Calculated properties

clean (111) surface of copper, surface Cu atom (bonded to H and 9 Cu, and to Si of the adsorbate; 0.1 Å above the adsorbate-free surface's top heavy atom; one of 2 alike) beside intact adsorbed SiH2Cl2, at a coverage of 1.14/nm² | r2SCAN+rVV10 | Cu–H bond length: 1.61 Å | shortest Cu–Cu bond length: 2.49 Å | maximum bond distance r_max(Cu–Cu): 2.60 Å | d(Cu–Si_ads): 2.30 Å